With PBEsol on r²SCAN+rVV10 geometries, we obtain for an M-phase (P21/c) ZrO2 (011) film with 12 layers of metal ions and vacuum on both sides (bare surfaces) (remark: not checked against measurements) an E_surf (mean of both faces) of 1.49 J/m2, a relative energy with the bulk monoclinic (P21/c) phase set to zero of 294.1 meV per cation and an absolute vacuum-level difference between the two surfaces of 0.00 eV.

With one-shot HSE06 on r²SCAN+rVV10 orbitals and geometries, we obtain for an M-phase (P21/c) Hf0.5Zr0.5O2 (-111) film with 5 layers of metal ions and vacuum on both sides (Hf and Zr occupying alternate planes, -3% equibiaxial strain, adsorbate-free) (remark: not checked against measurements) an E_surf (mean of both faces, relative to the equally strained crystal) of 0.96 J/m2, an excess energy over the strain-free bulk monoclinic polymorph (P21/c) of 343.7 meV per cation and an energy of the bulk counterpart under the same strain above the strain-free bulk P21/c phase of 96.2 meV per cation.

Calculations on a free-standing (-111) film of 5 cation layers cut from monoclinic (P21/c) HfO2 (with 1 NH3 taken up on each face per 44 Å² cell) with r²SCAN+rVV10 (remark: not checked against measurements) yield an E_surf (mean of both faces, relative to the crystal and free NH3 at 0 K) of 0.99 J/m2, a formation energy relative to monoclinic P21/c bulk and gas-phase NH3 at 0 K of 269.0 meV per cation and an energy of adsorption on the initially bare film, per NH3 (negative when energetically favoured) of -1.401 eV.